Calculated properties

Compound & Space group & Theory & Magnetic moment [μB/atom] \\
\hline
W2As3 & C2/m & DFT-r2SCAN & 0.00 \\
AcNi$_2$Si$_2$ & No. 15 & DFT-r2SCAN & 0.00 \\